According to DFT-HSE06, a (111) slab of InLa₃ (roughly 9 Å in thickness, outermost In sites occupied by Sn) (remark: doubtful: this k-mesh is coarse for a metal) has a vacuum work function of 2.91 eV.